Calculated properties

rhombohedral ordered AlP₀.₄As₀.₂Sb₀.₄ (R3m), -3% biaxial strain in the (0001) plane / r2SCAN+SOC / energy relative to the unstrained structure: 22.28 meV/atom / average in-plane stress (σ_xx + σ_yy)/2 (tensile > 0): -5.078 GPa